DFT results

The reaction OH* + FC6H4NH2 → C6H5FN* + H2O on methylated amorphous SiO2 (a model of SiOCH), with 2.8 Si-CH3 and 1.4 OH per nm² (1.45 nm² cell) was studied in HSE06-D3(BJ)//r²SCAN+rVV10 (remark: r2SCAN+rVV10 missed its lab check on barriers; one patch of a glass that a learned potential made; the slab may have a lower form), where its activation barrier (from the adsorbed state) equals 1.89 eV and its transition-state energy (relative to the separated reactants) equals 0.84 eV.
The reaction SiH3Me → SiH2Me* + H* (opening one of the surface's Si-Si bonds; SiH3Me = methylsilane) on H-passivated Si(100)-2×1 with each dimer atom bonded to one H (in-plane cell area 1.18 nm²) was studied in r²SCAN+rVV10 (remark: this method missed its lab check on barriers), where its activation barrier (from the adsorbed state) equals 2.28 eV and its transition-state energy (relative to the separated reactants) equals 2.04 eV.